crystal; space group; system; theory; magnetic moment per atom [μB per atom]; lab value
LiNi2IO6; R3, No. 146; -; PBEsol+SOC; 0.00; -
NiNO2F6; Cmmm, No. 65; at 1.5 GPa; optB86b-vdW; 0.10; -
manganese aluminum; P4/mmm, No. 123; at 10 GPa; BEEF-vdW; 0.91; -
MgMnSi; P4/nmm, No. 129; -; r2SCAN meta-GGA; 0.79; -
LaOsH6; R-3m, No. 166; in the ThOsH6 lattice; HISS; 0.12; -
CaTiZnGa; F-43m, No. 216; in the CaScZnGa lattice; DFT (PBEsol); 0.27; -
VAu4; C2/m, No. 12; -; PBEsol+SOC; 0.00; VAu4 (Ni4Mo type, I4/m): saturation moment per atom = 0.184 μB
Mo2InGaO8; Imm2, No. 44; -; DFT-LDA; 0.10; -